First-principles data

Formula; Symmetry; System; Functional; Remark; Result
diamond cubic Si; Fd-3m; Bi on Si's site next to interstitial N, charge 0, Cs symmetry, local vibrational mode: the highest of 3; RPBE at r2SCAN's lattice; -; harmonic mode frequency ω (64-site supercell, Brillouin zone sampled at one point) 999 cm-1
4H-silicon carbide; P63mc; complex of H at an interstitial site and C-site P, 4H polytype, charge 0, Cs symmetry, local vibrational mode: the 2nd highest of 3; RPBE at r2SCAN's lattice; -; harmonic frequency 1426 cm-1
amorphous SiO2 surface model (OH coverage = 4.1 nm⁻²); -; "gain peak (mostly the O-H stretch of hydrogen-bonded OH bonded to Si; the higher in wavenumber of 2 such) in the infrared difference spectrum (after less before, reacting groups only, field normal to the surface, 20 cm-1 line width) of the step O-H* + SiMe2(NMe2)2 → O-SiMe(NMe2)2* + CH4, slab model with a cell area of 1.5 nm²"; r2SCAN+rVV10; "such values missed their lab check in r2SCAN+rVV10; one small patch, and a learned potential made the glass; the product may have lower forms"; harmonic vibrational frequency 3458 cm-1
C-type yttrium oxide; -; complex of O-site N and Y-site Ge, charge +4, C1 symmetry, local vibrational mode: the highest of 4 found about its light atoms; r²SCAN; its lab check passed, but had no case like this; "harmonic frequency 924 cm-1; localised-mode wavenumber in the harmonic approximation for ¹⁵N rather than ¹⁴N on the defect's N site 905 cm-1"
zinc oxide; -; Zn-site Mg, charge 0, C3v symmetry, local vibrational mode: the 2nd highest of 2, in a phonon gap; r²SCAN; its lab check passed, but had no case like this; "harmonic frequency 307 cm-1; vibrational frequency in the harmonic approximation with magnesium-26 rather than magnesium-24 in the defect center 303 cm-1"
baddeleyite-type hafnium oxide; -; complex of H at an interstitial site and Hf-site Ba, charge -1, C1 symmetry, local vibrational mode: the highest of 2, mainly a stretch of O-H; PBEsol at r2SCAN's lattice; -; harmonic frequency 3327 cm-1
β-silicon nitride; -; N-on-Si antisite, charge +1, Cs symmetry, local vibrational mode: the only one, mostly of atoms other than the defect's N, in a phonon gap; PBEsol at r2SCAN's lattice; its lab check passed, but had no case like this; harmonic frequency 820 cm-1
gallium arsenide; -; complex of H at an interstitial site and As-site Si, charge 0, nearly C3v symmetry, local vibrational mode: the 4th highest of 6; r²SCAN; -; "harmonic frequency 337 cm-1; wavenumber ν̃ in the harmonic approximation for ²H on the defect's H site 330 cm-1; harmonic LVM frequency ω with ³⁰Si instead of ²⁸Si as the defect Si atom 330 cm-1"